First-principles data

## HfO2(-111) (monoclinic, hydroxylated, terminal OH 2.3/nm², bridging OH 2.3/nm²), MoO2Cl2 adsorbed on a full inhibitor layer of (dimethylamino)trimethylsilane (bound by SiMe3(NMe2) + H* → SiC3H9* + C2H7N; 3.1 per nm²), less one molecule per cell,, in-plane cell area 1.31 nm²
r2SCAN+rVV10 results
remark: the reference layer relaxed to a lower form
shortest distance from the molecule's O to the surface's Hf: 2.24 Å
shortest distance from the molecule's Cl to the surface's Hf: 2.57 Å
shortest distance from the molecule's Mo to the surface's O: 1.98 Å
height of the precursor's Mo above the undisturbed layer's top heavy atom: -2.0 Å
net Bader charge of the adsorbed molecule: -0.24 e